Computed values

Task: estimate the PBE result for Nb2VN3 (P-6m2, No. 187).
Answer: density of states within about 0.4 eV of the Fermi level 0.176 states/eV per atom

Q: What does PBEsol give for the HfWN2O2 (010) surface (Pc, No. 7) (10.1 Å film)?
A: The ionization energy is 7.22 eV.

Q: What does r2SCAN give for a Mn_Ru center in RuCuAl4 (P4/nmm, No. 129) (1 in 4)?
A: The density of states within about 0.4 eV of the Fermi level is 0.434 states/eV per atom, the spin polarisation near the Fermi level is -9.92 % and the largest spin moment on one atom is 3.347 μB.

Q: What does SevenNet-l3i5 (machine-learned potential) give for a Nb_Ta^{×} center (site 2 of 2) in Ta2Nb4AsP5 (Cm, No. 8) (36-atom cell, from the pure elements)?
A: The formation energy is -0.14 eV.

Task: estimate the PBE result for a Co_Si center (site 1 of 3) in Ni4GeSi3 (Pm, No. 6) (1 in 12).
Answer: substitution energy 1.84 eV

Q: What does PBEsol give for the ScAlN2 (001) surface (I4_1/amd, No. 141) (8.4 Å film)?
A: The ionization energy is 3.85 eV.

Q: What does PBEsol give for MnFe3 (P4/mmm, No. 123)?
A: The net magnetic moment is 1.82 μB/atom.

Q: What does PBE give for the TiMo2Si6 (001) surface (C222, No. 21) (19.4 Å film)?
A: The work function is 4.18 eV.